Relaxed structures from a DFT study of La on Zr's site next to interstitial H in ZrSiO4 (I41/amd)

They can include metastable forms, forms that only their symmetry keeps from distorting, and reference structures, such as a clean host or a free molecule. Many lattices were held, and may come from another functional. Learned potentials proposed many of the starting structures, and made any amorphous part.

A supercell with the defect (1 H, 1 La, 120 O, 30 Si and 29 Zr atoms, charge +1, net moment 1 μB), relaxed in HSE06:
181
Lattice="-9.9342 3.3114 -8.982 3.3114 9.9342 8.982 9.9342 -3.3114 -8.982" pbc="T T T"
O -0.036 0.614 -16.838
Si -0.011 1.765 -15.714
H 1.363 -0.34 -14.939
O 1.217 1.544 -14.647
O -1.207 1.735 -14.619
Zr -3.311 1.657 -14.219
O 3.388 -0.43 -13.805
O 0.065 3.782 -13.131
Zr -0.006 1.683 -12.694
O 2.102 1.624 -12.318
O -4.516 1.661 -12.297
O -2.08 1.684 -12.306
O 2.139 5.098 -11.631
Zr 6.625 -1.65 -11.229
Si 3.317 1.613 -11.24
Si -3.292 1.668 -11.228
Zr -0.055 5.002 -11.216
O 0.025 0.459 -10.787
O -6.596 2.861 -10.794
O 0.039 2.896 -10.808
O 3.165 6.919 -10.451
O 3.329 0.405 -10.159
O 3.293 2.838 -10.171
O -3.272 2.885 -10.152
Si 0.046 1.678 -9.724
Si 6.626 1.652 -9.727
Zr 3.338 4.837 -9.693
Zr -3.328 4.969 -9.722
O 5.406 -1.672 -9.31
O 7.836 -1.643 -9.324
O 5.414 4.946 -9.31
O -5.413 4.964 -9.296
O -1.218 4.981 -9.313
O 1.216 4.963 -9.326
O 5.407 1.649 -8.655
O -1.168 1.686 -8.65
O 1.256 1.657 -8.646
O 1.002 8.282 -8.624
La 3.262 8.273 -8.259
Si 6.626 -1.658 -8.234
Zr 3.332 1.572 -8.223
Zr -3.223 1.666 -8.246
Si -6.633 4.962 -8.223
Si 0.005 4.973 -8.236
O 3.346 5.993 -7.862
O 3.333 -0.481 -7.822
O 3.314 3.617 -7.791
O -3.297 3.751 -7.811
O -3.326 6.179 -7.814
O 6.629 -0.439 -7.158
O 6.621 3.744 -7.15
O 0.018 3.754 -7.163
O -0.017 6.183 -7.151
O -6.612 3.74 -7.143
O -6.648 6.176 -7.135
O 6.63 6.175 -7.144
Zr 6.629 1.647 -6.729
Zr 0.042 1.673 -6.731
Si 3.312 4.845 -6.728
Si -3.305 4.967 -6.735
Zr -0.08 8.28 -6.736
O 2.113 1.605 -6.304
O 4.545 1.604 -6.304
O -4.457 1.659 -6.324
O -2.041 1.667 -6.312
O 8.714 1.684 -6.294
O -4.567 8.252 -6.297
O -2.135 8.278 -6.316
O 1.993 8.24 -6.179
O 4.54 8.619 -6.058
O 2.095 4.925 -5.657
O 4.526 4.921 -5.657
O -4.523 4.975 -5.657
O -2.092 4.962 -5.657
O 8.709 4.99 -5.664
Si 3.328 1.623 -5.228
Si -3.249 1.668 -5.233
Si 9.941 1.69 -5.233
Zr -6.585 4.978 -5.228
Zr -0.004 4.974 -5.241
Zr 6.61 4.954 -5.236
Si -3.339 8.269 -5.23
Si 3.162 8.306 -5.107
O 0.015 0.446 -4.821
O 6.624 0.436 -4.817
O 0.021 2.881 -4.828
O 6.611 2.87 -4.813
O -6.673 7.072 -4.789
O -0.06 7.056 -4.807
O 6.621 7.075 -4.85
O -0.029 9.505 -4.804
O -3.295 2.882 -4.161
O 3.324 2.85 -4.162
O -3.305 7.053 -4.155
O -3.332 9.486 -4.155
O 3.317 0.417 -4.14
O 9.919 2.894 -4.145
O 3.338 7.048 -4.14
O 3.185 9.526 -4.065
Zr 9.898 4.986 -3.765
Si -6.555 8.314 -3.758
Si 6.63 8.279 -3.75
Si 0.01 1.668 -3.746
Si 6.609 1.651 -3.74
Zr 3.3 4.937 -3.739
Zr -3.296 4.969 -3.735
Si -0.013 8.279 -3.739
O -5.396 4.968 -3.325
O -1.218 4.961 -3.323
O 1.214 4.982 -3.326
O 5.381 4.965 -3.34
O 7.806 4.972 -3.33
O 5.401 1.642 -2.655
O -1.215 1.684 -2.677
O 1.226 1.684 -2.668
O 7.833 1.655 -2.666
O -5.377 8.216 -2.661
O 1.213 8.253 -2.668
O 5.399 8.3 -2.689
O 7.841 8.252 -2.667
O -1.218 8.296 -2.648
Si 6.585 4.959 -2.252
Zr 3.309 1.64 -2.236
Si -0.002 4.981 -2.248
Zr -3.29 8.27 -2.238
Zr 3.311 8.281 -2.202
O -3.317 3.75 -1.826
O 3.293 3.744 -1.83
O 9.866 3.764 -1.84
O -3.297 6.181 -1.821
O 3.302 6.181 -1.822
O 9.876 6.189 -1.849
O -3.287 10.367 -1.822
O 6.572 3.736 -1.185
O -0.002 3.767 -1.168
O -0.01 6.201 -1.175
O 6.559 6.18 -1.184
O 0.055 10.379 -1.18
Zr -0.001 1.701 -0.764
Si 3.282 4.962 -0.754
Si 9.791 4.981 -0.764
Zr 6.632 8.246 -0.758
Zr -0.001 8.295 -0.755
Si -3.211 11.579 -0.738
O 2.09 1.654 -0.325
O -2.091 8.289 -0.321
O 2.098 8.288 -0.332
O 4.533 8.281 -0.335
O 4.487 4.95 0.336
O -2.097 4.97 0.336
O 2.072 4.979 0.328
O 8.565 4.977 0.292
O -1.963 11.583 0.308
O -4.342 11.556 0.413
Zr -0.012 5.021 0.746
Si 3.317 8.287 0.741
Zr 6.555 4.954 0.751
Si -3.305 8.27 0.756
O 0.035 2.999 1.212
O 6.607 7.034 1.165
O -0.023 7.092 1.154
O 0.01 9.519 1.158
O 3.312 7.067 1.811
O 9.931 7.068 1.838
O 3.322 9.506 1.813
Zr 3.285 4.975 2.234
Si 6.632 8.244 2.245
Si -0.009 8.304 2.234
Zr -3.141 11.568 2.229
O 1.223 5.034 2.677
O 1.211 8.285 3.292
O 5.412 8.272 3.307
O 7.843 8.258 3.329
Zr 3.315 8.299 3.686
O 3.355 6.204 4.149
O 0.023 10.383 4.814
Zr 6.637 8.267 5.238
O 2.058 8.303 5.561
O 4.535 8.269 5.593
Si 3.281 8.317 6.595
O 3.316 9.515 7.65
